Computed values

Compound; System; Method; Remark; Result
amorphous HfSiO4; reaction Hf-O + CH3OH → Hf-OCH3 + H-O of one molecule with one Hf-O bond, at one 2.19 Å bond picked as typical, with the attacked Hf bonded to 7 O, and the leaving O to 1 Si and 2 Hf at angles of 87° and 136° to the bond; r2SCAN+rVV10; "a learned potential made the glass; the attacked bond doesn't fully break"; "calculated Eg (Γ point, TS) 4.87 eV; calculated Γ-point electronic gap of the cell in the reaction's final state 4.65 eV"
ZnSnO3 (amorphous); reaction Zn-O + H2 → Zn-H + H-O of one molecule with one Zn-O bond, at one 2.07 Å bond picked as typical, with the attacked Zn bonded to 4 O, and the leaving O to 3 Zn and 1 Sn at angles of 80°, 109° and 125° to the bond; PBE0-D3(BJ) on r2SCAN+rVV10 geometries; "a learned potential made the glass; reducing the cations instead may be far more favourable; a higher saddle may lie on the way"; calculated Eg (Γ point, TS) 3.00 eV